DFT results

compound; system; method; remark; shift of the electron barrier (positive if the effective work function rises) [eV]
interstitial H in a stack of monoclinic ZrO2(010) between TiN(001) electrodes with 5.5 more O per nm²; 2.0 Å from the electrode's outer plane at interface 1, 9.2×10¹³ per cm²; HSE06; "one site in one model; only its sign was checked against measurements"; -0.11
interstitial O in a stack of amorphous Al2O3 between TiN(001) electrodes with 5.2 more O per nm²; 1.7 Å from the electrode's outer plane at interface 1, 8.6×10¹³ per cm²; LAK; "one site in one model; the defect moves or rebonds away from this site; includes another atom's leaving its site; includes a wider rearrangement of the stack; only its sign was checked against measurements"; -0.51
substitutional La_Zr in a TiN(111)/o-Hf₀.₅Zr₀.₅O₂/TiN(111) stack; 2.5 Å from the electrode's outer plane at interface 1, at a site bonded to 6 O, 6.3×10¹³ per cm²; HSE06; "one site in one model; the oxide holds a little charge at the Fermi level; run without spin; only its sign was checked against measurements"; 0.03
oxygen vacancy in an O-excess (1.8 nm⁻²) stack of amorphous SiO₂ between Mo(110) electrodes; 3.6 Å from the electrode's outer plane at interface 1, in the amorphous SiO2, at a site bonded to 2 Si, 8.9×10¹³ per cm²; HSE06; "one site in one model; includes a wider rearrangement of the stack; only its sign was checked against measurements"; -0.01
Si on Ti's site in a stack of amorphous HfO2 between TiN(001) electrodes with 5.2 more O per nm²; 0.9 Å from the electrode's outer plane at interface 1, at a site bonded to 5 N + 1 O, 8.6×10¹³ per cm²; r2SCAN; "one site in one model; the defect moves or rebonds away from this site; includes another atom's leaving its site; only its sign was checked against measurements"; -0.38
Cl on O's site in a stack of orthorhombic Hf0.5Zr0.5O2 between W(001) electrodes with 6.0 more O per nm²; 1.5 Å from the electrode's outer plane at interface 1, at a site bonded to 1 W + 2 Zr, 7.5×10¹³ per cm²; HSE06; "one site in one model; the defect moves or rebonds away from this site; only its sign was checked against measurements"; -0.02
Al substituting for Ta in a TaN(001)/monoclinic HfO₂(001)/TaN(001) stack; in the electrode's outer plane at interface 1, at a site bonded to 4 N + 1 O, 7.5×10¹³ per cm²; LAK; "one site in one model; includes a wider rearrangement of the stack; another form of the defect shifts it differently; only its sign was checked against measurements"; -0.15
Si on Al's site in a stack of amorphous Al₂O₃ between TaN(001) electrodes with 4.8 more O per nm²; 2.9 Å from the electrode's outer plane at interface 1, at a site bonded to 4 O, 8.0×10¹³ per cm²; PBEsol; "one site in one model; includes a wider rearrangement of the stack; only its sign was checked against measurements"; -0.31
La doping on the Al site in an amorphous Al₂O₃ capacitor stack with Ru(0001) electrodes on both sides; 2.8 Å from the electrode's outer plane at interface 1, at a site bonded to 3 O + 2 Ru, 10.5×10¹³ per cm²; HSE06; "one site in one model; the defect moves or rebonds away from this site; includes another atom's leaving its site; another form of the defect shifts it differently; run without spin; only its sign was checked against measurements"; 0.01
F_i in a supercell of m-HfO₂(010) between Pt(111) electrode slabs; 1.9 Å from the electrode's outer plane at interface 1, 9.4×10¹³ per cm²; HSE06; "one site in one model; run without spin; only its sign was checked against measurements"; 0.08
Al on Mo's site in a stack of monoclinic HfO2(010) between Mo(110) electrodes with 5.6 more O per nm²; in the electrode's outer plane at interface 1, at a site bonded to 9 Mo + 2 O, 9.4×10¹³ per cm²; HSE06; "one site in one model; only its sign was checked against measurements"; -0.02
Al_Hf in the Ti₃AlC(001)/a-HfO₂/Ti₃AlC(001) stack; 2.9 Å from the electrode's outer plane at interface 1, at a site bonded to 1 Al + 5 O, 7.2×10¹³ per cm²; HSE06; "one site in one model; includes a wider rearrangement of the stack; another form of the defect shifts it differently; run without spin; only its sign was checked against measurements"; -0.23
Ta substituting for Hf in a TaC(001)/monoclinic HfO₂(001)/TaC(001) stack; 3.3 Å from the electrode's outer plane at interface 1, in the monoclinic HfO2, at a site bonded to 1 C + 5 O, 7.5×10¹³ per cm²; LAK; "one site in one model; the defect moves or rebonds away from this site; includes another atom's leaving its site; includes a wider rearrangement of the stack; another form of the defect shifts it differently; only its sign was checked against measurements"; 0.69
Cl on O's site in a stack of monoclinic HfO2(010) between W(110) electrodes with 5.6 more O per nm²; 2.1 Å from the electrode's outer plane at interface 1, at a site bonded to 2 Hf + 2 W, 9.4×10¹³ per cm²; r2SCAN; "one site in one model; the defect moves or rebonds away from this site; includes another atom's leaving its site; includes a wider rearrangement of the stack; only its sign was checked against measurements"; -0.25
O_N in the TaN(001)/a-SiO₂/TaN(001) stack with 4.0 excess O per nm²; in the electrode's outer plane at interface 1, at a site bonded to 5 Ta, 8.0×10¹³ per cm²; HSE06; "one site in one model; only its sign was checked against measurements"; -0.06
Al substituting for W in an amorphous Al₂O₃ capacitor with W(110) electrodes and 6.2 additional O atoms per nm²; in the electrode's outer plane at interface 1, at a site bonded to 2 O + 6 W, 8.8×10¹³ per cm²; LAK; "one site in one model; includes a wider rearrangement of the stack; another form of the defect shifts it differently; only its sign was checked against measurements"; 0.68
interstitial-type O defect in an electrode/dielectric/electrode stack of Mo(110) and amorphous Al₂O₃; 3.8 Å from the electrode's outer plane at interface 1, in the amorphous Al2O3, 8.9×10¹³ per cm²; r2SCAN; "one site in one model; includes another atom's leaving its site; includes a wider rearrangement of the stack; another form of the defect shifts it differently; only its sign was checked against measurements"; -0.05
an O vacancy in a stack of amorphous ZrO2 between Pt(111) electrodes; 3.9 Å from the electrode's outer plane at interface 1, in the amorphous ZrO2, at a site bonded to 3 Zr, 9.9×10¹³ per cm²; r2SCAN; "one site in one model; includes another atom's leaving its site; includes a wider rearrangement of the stack; only its sign was checked against measurements"; -0.54
Al on Si's site in a stack of amorphous SiO2 between TiN(001) electrodes with 1.7 more O per nm²; 2.1 Å from the electrode's outer plane at interface 1, at a site bonded to 1 N + 3 O, 8.6×10¹³ per cm²; HSE06; "one site in one model; only its sign was checked against measurements"; 0.31
La on Hf's site in a stack of amorphous HfO2 between Ru(0001) electrodes; 2.6 Å from the electrode's outer plane at interface 1, at a site bonded to 5 O + 3 Ru, 10.5×10¹³ per cm²; HSE06; "one site in one model; includes a wider rearrangement of the stack; run without spin; only its sign was checked against measurements"; 0.41
Ru on Si's site in a stack of amorphous SiO2 between Ru(0001) electrodes with 1.1 more O per nm²; 2.1 Å from the electrode's outer plane at interface 1, at a site bonded to 4 O, 10.5×10¹³ per cm²; HSE06; "one site in one model; includes another atom's leaving its site; a lower electronic state wasn't used; includes a false magnetism of the electrode; only its sign was checked against measurements"; 0.79
Al on Ti's site in a stack of amorphous Ta₂O₅ between TiN(001) electrodes with 5.2 more O per nm²; in the electrode's outer plane at interface 1, at a site bonded to 5 N + 1 O, 8.6×10¹³ per cm²; LAK; "one site in one model; only its sign was checked against measurements"; 0.08
Cl on O's site in a stack of amorphous HfO2 and amorphous SiO2 between TiN(001) electrodes with 1.7 more O per nm²; 2.4 Å from the electrode's outer plane at interface 1 (with the amorphous HfO2), at a site bonded to 2 Hf + 1 Ti, 8.6×10¹³ per cm²; PBEsol; "one site in one model; includes a wider rearrangement of the stack; only its sign was checked against measurements"; -0.26
interstitial-type O defect in an electrode/dielectric/electrode stack of Pt(111) and amorphous Al₂O₃; 1.5 Å from the electrode's outer plane at interface 2, 9.9×10¹³ per cm²; HSE06; "one site in one model; includes a wider rearrangement of the stack; run without spin; only its sign was checked against measurements"; 0.05